Ti2Ru4GeSi (P4/mmm) by r2SCAN meta-GGA -> heat of formation -0.9 eV per atom
FeO₃V (R3c) by r2SCAN+U -> heat of formation -2.1 eV per atom
Zn2CoSe3·8H2O (P21) by r2SCAN+rVV10 -> heat of formation -1.0 eV per atom
N₃SmZn₃ (P3m1) by r2SCAN meta-GGA -> heat of formation -0.5 eV per atom